{"formula": "aqueous-phase scission of the hafnium–oxygen bond in Hf(OH)3-OHf(OH)3 (a molecular model for HfO2) by HCl", "case": "3 additional explicit water molecules, 1 M preassociated etchant, incoming ligand binds to the metal first", "xc": "ωB97M-V/C-PCM//B3LYP-D4", "remark": "this method missed its lab check; includes the metal's uptake of water; the metal may hold too few waters; forms with a further bridge, which can be much lower, were left out", "ΔG of the reactant complex vs. separated reactants (25 °C) [kJ mol⁻¹]": -150.7, "first transition-state free energy referenced to the reactants at infinite separation (hafnium–chlorine bond formation, 25 °C) [kJ mol⁻¹]": -147.8, "relative free energy of the pre-cleavage intermediate carrying a new non-aqua ligand on the metal (25 °C, sum of isolated reactants set to zero) [kJ mol⁻¹]": -198.3, "ΔG‡(TS2) with respect to the separated reactants for Hf–O bond scission at 25 °C [kJ mol⁻¹]": -136.5, "ΔGPC relative to isolated reactants (T = 25 °C) [kJ mol⁻¹]": -145.7}